We ran r2SCAN+rVV10 on the etch step (*O)3Si(OH) + HF(g) + NH3(g) → (*O)3SiF + H2O(g) + NH3(g) (HF replacing OH, with NH3 as the proton's relay) on α-quartz SiO2(10-10) with 7.6 vicinal silanols per 100 Å² (simulation box with 1.31 nm² in-plane area) (remark: this method missed its lab check on barriers; a higher saddle may lie on the way; the saddle covers only a later part of the step; the saddle covers only part of the step) and found that its reverse barrier (from the adsorbed products) is 0.59 eV.
We ran HSE06-D3(BJ)//r2SCAN+rVV10 with a ωB97M-V cluster correction on the etch step (*Ge)GeCl3 → *GeCl + GeCl2(g) (GeCl2 leaving; once the site has reacted with 2 HCl) on Ge(100)-2×1 with the dangling bond of every dimer atom saturated by one H (simulation box with 1.28 nm² in-plane area) (remark: r2SCAN+rVV10 missed its lab check on barriers; may include the relief of strain in an etched pit) and found that its reverse barrier (from the adsorbed products) is 0.36 eV.